intermetallic Ti2CrCu (space group P4/mmm, No. 123) was studied in r2SCAN, where its partial DOS of Ti 3d states at EF per eV and Ti atom equals 0.93, its partial DOS of Cr 3d states at EF per eV and Cr atom equals 0.77 and its partial DOS of Cu 3d states at EF per eV and Cu atom equals 0.18. Within r2SCAN, TlRhPaS3 (space group Cmcm) is found to have a partial DOS of Tl 6s states at EF per eV and Tl atom of 0.009, a partial DOS of Tl 6p states at EF per eV and Tl atom of 0.013, a partial DOS of Rh 4d states at EF per eV and Rh atom of 0.50, a partial DOS of Pa 6d states at EF per eV and Pa atom of 0.033, a partial DOS of Pa 5f states at EF per eV and Pa atom of 0.17 and a partial DOS of S 3p states at EF per eV and S atom of 0.062. Within r2SCAN, intermetallic ZrNi2ZnAl4 (space group I4/mmm, No. 139) is found to have a partial DOS of Zr 4d states at EF per eV and Zr atom of 1.03, a partial DOS of Ni 3d states at EF per eV and Ni atom of 0.50, a partial DOS of Zn 3d states at EF per eV and Zn atom of 0.018 and a partial DOS of Al 3p states at EF per eV and Al atom of 0.20. intermetallic NbMoIr2 (space group P4/mmm, No. 123) was studied in r2SCAN, where its partial DOS of Nb 4d states at EF per eV and Nb atom equals 0.62, its partial DOS of Mo 4d states at EF per eV and Mo atom equals 1.02 and its partial DOS of Ir 5d states at EF per eV and Ir atom equals 0.47. Sr2MgIr3Sb4 (strontium magnesium iridium antimonide) (space group P-4m2, No. 115) was studied in r2SCAN, where its partial DOS of Sr 4d states at EF per eV and Sr atom equals 0.32, its partial DOS of Ir 5d states at EF per eV and Ir atom equals 0.64, its partial DOS of Sb 5s states at EF per eV and Sb atom equals 0.042 and its partial DOS of Sb 5p states at EF per eV and Sb atom equals 0.36. MnTaTe4 (space group P-3m1) was studied in r²SCAN+rVV10, where its partial DOS of Mn 3d states at EF per eV and Mn atom equals 0.21, its partial DOS of Ta 5d states at EF per eV and Ta atom equals 1.32, its partial DOS of Te 5s states at EF per eV and Te atom equals 0.011 and its partial DOS of Te 5p states at EF per eV and Te atom equals 0.29. Within r2SCAN, intermetallic ZrNbMo14 (space group Cmmm, No. 65) is found to have a partial DOS of Zr 4d states at EF per eV and Zr atom of 0.25, a partial DOS of Nb 4d states at EF per eV and Nb atom of 0.34 and a partial DOS of Mo 4d states at EF per eV and Mo atom of 0.45. intermetallic Ti2Ru (space group Cmcm, No. 63) was studied in r2SCAN, where its partial DOS of Ti 3d states at EF per eV and Ti atom equals 0.83 and its partial DOS of Ru 4d states at EF per eV and Ru atom equals 0.19. Within r2SCAN, EuAmV2O8 (europium americium vanadium oxide) (space group I-4m2, No. 119) is found to have a partial DOS of Eu 5d states at EF per eV and Eu atom of 0.021, a partial DOS of Eu 4f states at EF per eV and Eu atom of 4.95, a partial DOS of Am 6d states at EF per eV and Am atom of 0.037, a partial DOS of Am 5f states at EF per eV and Am atom of 3.41, a partial DOS of V 3d states at EF per eV and V atom of 0.053 and a partial DOS of O 2p states at EF per eV and O atom of 0.082. intermetallic Ti2PtGa2 (space group P4/mbm, No. 127) was studied in r2SCAN, where its partial DOS of Ti 3d states at EF per eV and Ti atom equals 1.00, its partial DOS of Pt 5d states at EF per eV and Pt atom equals 0.22, its partial DOS of Ga 4s states at EF per eV and Ga atom equals 0.016 and its partial DOS of Ga 4p states at EF per eV and Ga atom equals 0.11. Within r2SCAN, intermetallic Ti6AuAl5 (space group P2/m, No. 10) is found to have a partial DOS of Ti 3d states at EF per eV and Ti atom of 0.88, a partial DOS of Au 5d states at EF per eV and Au atom of 0.078 and a partial DOS of Al 3p states at EF per eV and Al atom of 0.13. intermetallic YbRhAl (space group Pnma, No. 62) was studied in r2SCAN, where its partial DOS of Yb 5d states at EF per eV and Yb atom equals 0.37, its partial DOS of Yb 4f states at EF per eV and Yb atom equals 1.19, its partial DOS of Rh 4d states at EF per eV and Rh atom equals 0.42 and its partial DOS of Al 3p states at EF per eV and Al atom equals 0.44. Within r2SCAN, Ni4Ca2Ge3Sb (space group P-4m2, No. 115) is found to have a partial DOS of Ca 3d states at EF per eV and Ca atom of 0.31, a partial DOS of Ni 3d states at EF per eV and Ni atom of 0.56, a partial DOS of Ge 4s states at EF per eV and Ge atom of 0.052, a partial DOS of Ge 4p states at EF per eV and Ge atom of 0.43, a partial DOS of Sb 5s states at EF per eV and Sb atom of 0.058 and a partial DOS of Sb 5p states at EF per eV and Sb atom of 0.25. Within r2SCAN, intermetallic NbNiRuIr (space group Pmmm, No. 47) is found to have a partial DOS of Nb 4d states at EF per eV and Nb atom of 0.22, a partial DOS of Ni 3d states at EF per eV and Ni atom of 0.49, a partial DOS of Ru 4d states at EF per eV and Ru atom of 0.79 and a partial DOS of Ir 5d states at EF per eV and Ir atom of 0.60. Within r2SCAN, Y2NiRuAl (space group Imm2) is found to have a partial DOS of Y 4d states at EF per eV and Y atom of 0.55, a partial DOS of Ni 3d states at EF per eV and Ni atom of 0.38, a partial DOS of Ru 4d states at EF per eV and Ru atom of 0.58 and a partial DOS of Al 3p states at EF per eV and Al atom of 0.51. intermetallic Ca5Mg (space group Cmmm, No. 65) was studied in r2SCAN, where its partial DOS of Ca 3d states at EF per eV and Ca atom equals 0.87.